Computed values

Ba2SbAs (Cm) | rMS-RPBEl (remark: doubtful: it includes the strain energy of another functional's geometry) | BaSb–BaAs mixing energy (C2/m endmembers as reference): 21.23 meV per atom